First-principles data

MnFeCo3Pd3 in C2/m / r2SCAN meta-GGA / calculated band gap: 0.00 eV
HfWO5 in Pm, #6, neutral O vacancy defect (Vac(O)) (site 5 of 10), 28-atom cell / AM05 (remark: doubtful: the moment doesn't fit the electron count, so bands are partly filled on this k-mesh) / total magnetic moment per cell: 1.482 μB / maximum site-projected spin moment: 0.738 μB
Sr2RhGa in R3m, #160, Li replacing Ga (Li(Ga)), 1 in 7 / DFT (PBEsol) / substitutional energy: 1.19 eV
Pt3Cu5 in R-3m, #166, neutral Pt-on-Cu antisite defect (Pt(Cu)) (site 2 of 3), 32-atom cell / DFT (PBEsol) / density of electronic states g(E) within roughly 0.4 eV on either side of the Fermi level: 0.477 states/eV per atom
AgSnBi(11-20) slab in R-3m, #166, 6.7 Å film / DFT (PBEsol) / work function φ: 4.09 eV
CrNi4(001) slab in I4/m, #87, 5.2 Å film / DFT-LDA / calculated band gap: 0.00 eV
Ac4Ag4O4SeS3 in I4mm, #107 / HSEsol / calculated band gap: 2.02 eV
PtTe in R-3m, #166, Ca replacing Pt (Ca(Pt)), 12.5% Ca / r²SCAN+rVV10 / lattice parameter along the a axis: 4.064 Å / c-axis lattice parameter: 20.19 Å / mean distance between the dopant and its 6 nearest neighbours: 2.927 Å / change in cell volume per atom: 4.870 %